{"compound": "GaRhLi2", "space_group": "#216", "system": "neutral V_Li (next to 4 Ga and 4 Li), 32-atom host supercell", "method": "r2SCAN", "mean outward shift of the defect site's first shell of neighbours [Å]": -0.157, "largest shift of a host atom [Å]": 0.253}
{"compound": "Li5AlS4", "space_group": "P21/m", "system": "neutral S vacancy (site 2 of 3), 40-atom cell", "method": "r2SCAN", "mean outward shift of the defect site's first shell of neighbours [Å]": -0.009, "largest shift of a host atom [Å]": 0.467}
{"compound": "AlGa6InSb8", "space_group": "#1", "system": "neutral V_Ga (site 1 of 6), 32-atom host supercell", "method": "r2SCAN", "mean outward shift of the defect site's first shell of neighbours [Å]": -0.340, "largest shift of a host atom [Å]": 0.653}
{"compound": "RhHfP", "space_group": "#157", "system": "neutral Rh_Hf, 27-atom host supercell", "method": "r2SCAN", "mean outward shift of the defect site's first shell of neighbours [Å]": -0.025, "largest shift of a host atom [Å]": 0.129}